Simulation summary

1. monoclinic HfO2 in #14, defect pair of Nb substituting for Hf and an O interstitial, charge 0, spin 1/2, about C1 symmetry, nucleus: Hf with 7 O at 2.05 to 2.26 Å, 3.12 Å from the atom with the most spin: r2SCAN on HSE06 geometries (remark: this charge is never the stable one; the isotropic part lacks core polarization) A_iso(¹⁷⁷Hf) -10.8 MHz, axial part (A∥ − A_iso)/2 of the ¹⁷⁷Hf hyperfine tensor -0.38 MHz
2. AlP (F-43m) with Sn on 6.25% of the Al sites (1.5×10²¹ cm⁻³), periodic array of neutral dopants, at the undoped r2SCAN lattice, no spin-orbit coupling: HSE06 on r2SCAN geometries (remark: not checked against measurements) free-electron-to-donor ratio n/N_D 1, theoretical undoped host band gap 2.284 eV
3. zinc-blende SiGe in F-43m, Tc on Si's site, an ordered alloy, charge 0, spin 1/2, about D2d symmetry, nucleus: Si with 4 Ge at 2.40 Å, 7.85 Å from the atom with the most spin, mean of 8 alike: PBEsol on HSE06 geometries (remark: another electronic state than HSE06's; not a gapped ground state in this method; the isotropic part lacks core polarization) ²⁹Si Fermi contact term 0.47 MHz, silicon-29 dipolar hyperfine coupling constant (A∥ − A_iso)/2 0.12 MHz
4. α-cristobalite SiO2(101) with 4.9 single silanols per nm², band of the O-H stretch of weakly hydrogen-bonded OH bonded to Si (one mode per cell) at the reacting site before the step O-SiMe3* + GaMe3 → O-GaMe2* + SiMe4 (earlier: SiMe3(NMe2) binds at O-H and loses NMe2 as HNMe2), 1.6 nm² cell: PBEsol (remark: not checked against measurements) infrared intensity per cell for polarization perpendicular to the surface 0.6 km/mol
5. Ti(0001) (clean surface), C atom (in CH3O; bonded to 3 H and O) of reacted MeOH (split into CH3O (on Ti) and H (on Ti)), coverage 0.84 per nm²: RPBE ΔSCF on r2SCAN+rVV10 geometries (remark: its lab check passed, but had no case like this; other products may be lower) C 1s core-level binding energy (CLBE, Fermi-level reference, aligned to one measured peak) 286.38 eV
6. intermediate of the gas-phase ligand exchange Pt(CH3)3Cp + Zn(C2H5)2 → Pt(C2H5)(CH3)2Cp + Zn(C2H5)(CH3), singlet, with both the old and the new bonds: ωB97M-V//ωB97X-D3(BJ) (remark: not checked against measurements) enthalpy at 298 K with respect to the infinitely separated reactants 78.4 kJ mol⁻¹
7. corundum (Al2O3), defect pair of C substituting for Al and Ga substituting for Al, charge +3, C1 symmetry, local vibrational mode: the highest of 3: PBEsol at r2SCAN's lattice (remark: its lab check passed, but had no case like this) harmonic vibrational wavenumber 1404 1/cm
8. cubic Rh in #225, (111) cleavage through a layer of interstitial F, 4.0 F per nm² or 1 per 4 primitive cells of the plane, neutral cell, cut between atomic planes 2.19 Å apart: r2SCAN+rVV10 on r2SCAN geometries (remark: not checked against measurements; r2SCAN probably overstates the clean faces' magnetism) rigid ΔW_sep per F atom (doped minus pure crystal) -3.99 eV, peak cohesive stress in unrelaxed cleavage, approximated by the stress at r2SCAN's peak-stress opening 20.2 GPa, relative shift of the maximum traction from the pure-crystal value, estimated at the opening of maximum traction in r2SCAN -45.6 %
9. polar orthorhombic (Pca21) HfO2 with Mg on 6.25% of the cation sites and Nb on 12.5% of the cation sites, stress-free, one quasi-random Hf26Nb4Mg2O64 cell, single domain, axis 1 the long one and 3 along the polarization as counted from fluorite: LDA (remark: not checked against measurements) elastic stiffness coefficient c11 (Voigt notation) 396 GPa, elastic stiffness coefficient c22 (Voigt notation) 396 GPa, elastic stiffness coefficient c33 (Voigt notation) 386 GPa, elastic stiffness coefficient c23 (Voigt notation) 131 GPa, elastic stiffness coefficient c13 (Voigt notation) 119 GPa, elastic stiffness coefficient c12 (Voigt notation) 156 GPa
10. an O vacancy near the interface of SiO2 on the polar faces of 4H-SiC (model 4), 3.3 Å into the amorphous SiO2 from interface 1, the Si face, (0001), of 4H-SiC against SiO2, total charge 0, reaction: Si-Si + a free H atom → Si• + H-Si, or a bridge of H: LC-ωPBE (remark: one path at one site in one model; may include a change elsewhere in the stack; not checked against measurements) E_TS vs. neutral site + free H atom 0.07 eV, final-state energy referenced to the neutral site and a free hydrogen atom -2.40 eV
11. an extra Ge atom in amorphous TaB2, relaxed from the largest voids, mean over sites: r²SCAN (remark: this method missed its lab check; a learned potential made the glass; other atoms move most in some hops; single hops understate the barrier to diffusion) lowest single-hop migration barrier 2.44 eV, E_sol at the saddle point of the easiest hop, referenced to bulk Ge 4.39 eV
12. two-step thermal ALD of Ru on Ru(10-11), with a Ru(C2H5)Cp(CO)2 dose followed by a H2O dose, doses: 10 Pa for 2 s then 100 Pa for 10 s, with 5 s purges: a mean-field microkinetic model on rev-vdW-DF2 (worse than guessing on published processes) (remark: this model missed its lab check; the model has no sink for the precursor's carbon, so any that stays limits growth; self-limited growth) net Ru atom uptake per ALD cycle at 300 °C 2.1 atoms/nm², net Ru atom uptake per ALD cycle at 400 °C 4.0 atoms/nm²
13. cubic NW in #221, Na interstitial: PBEsol on r2SCAN geometries (remark: not checked against measurements) E_sol(Na) vs. bulk Na 0.73 eV
14. Ni(iPr-amd)2 adsorbed on Al/Ni-terminated NiAl(110) precovered with 2.4 CH3 per nm², 1.64 nm² cell, iPr-amd: N,N'-diisopropylacetamidinate: r2SCAN+rVV10//rev-vdW-DF2 (remark: the same calculation in rev-vdW-DF2 missed its lab check on clean surfaces) adsorption energy ΔE_ads (exothermic negative) -2.56 eV
15. SiH2(NHtBu)2 adsorbed on bare GaN(10-10), coverage 0.55 per nm², intact: RPBE-D3//r2SCAN+rVV10 (remark: not checked against measurements; partly dissociated, with a bond stretched by over 18%) adsorbate binding energy E_b (more negative = stronger binding) -3.42 eV
16. Cl/θ-TaN(0001) (single adatom, clean Ta-terminated surface): rev-vdW-DF2 (remark: the same calculation in r2SCAN+rVV10 missed its lab check on barriers) activation energy for adatom hopping along the easiest direction 0.420 eV